{"compound": "heavily Mn-doped 4H-SiC (P6_3mc) with 6.25% substitution on the C sublattice (3.0×10²¹ cm⁻³)", "system": "neutral dopants in a periodic cell, on a hexagonal site adjacent to 4 Si, pure-host r2SCAN lattice, site symmetry m, spin-orbit coupling excluded", "method": "r2SCAN", "remark": "not checked against measurements; another form is close in energy, and other methods may prefer it", "calculated center energy of the second-lowest minority-spin in-gap band relative to Ev [eV]": 0.76, "calculated minimum of the second-lowest minority-spin dopant-induced band in the gap relative to the valence band maximum [eV]": 0.45, "calculated top of the second-lowest minority-spin impurity band in the gap above the valence band edge [eV]": 1.20, "fractional occupancy of the second-lowest impurity band in the band gap, minority spin [%]": 100, "fraction on Mn of the second-lowest minority-spin impurity band in the band gap [%]": 58, "contribution from atoms neighbouring the Mn impurity to the second-lowest-lying minority-spin defect band in the gap [%]": 18}
{"compound": "Sn-substituted GaN (P63mc, N-site dopant fraction 6.25%, dopant concentration 2.7×10²¹ cm⁻³)", "system": "regularly spaced neutral dopants, constrained to the pristine r2SCAN cell, no SO coupling", "method": "LAK on r2SCAN geometries", "remark": "not checked against measurements", "calculated center energy of the second-lowest minority-spin in-gap band relative to Ev [eV]": 1.89, "calculated minimum of the second-lowest minority-spin dopant-induced band in the gap relative to the valence band maximum [eV]": 1.53, "calculated top of the second-lowest minority-spin impurity band in the gap above the valence band edge [eV]": 3.36, "fractional occupancy of the second-lowest impurity band in the band gap, minority spin [%]": 82, "fraction on Sn of the second-lowest minority-spin impurity band in the band gap [%]": 35, "contribution from atoms neighbouring the Sn impurity to the second-lowest-lying minority-spin defect band in the gap [%]": 25}